Calculated properties

PET-OMat-S (machine-learned potential) run on trigonal Ga₃AsSb₂ [No. 156], (11-20) slab, 6.4 Å thick finished: surface energy γ = 0.46 J/m2